{"compound": "amorphous In-Zn oxide (In:Zn = 5:1)", "system": "O atom (bonded to 3 In and 1 Zn at 1.94 to 2.27 Å), defect-free, quenched sample 7", "method": "r2SCAN with semicore states", "remark": "such values missed their lab check; a learned potential made the glass", "¹⁷O quadrupole coupling constant (C_Q) [MHz]": -2.92}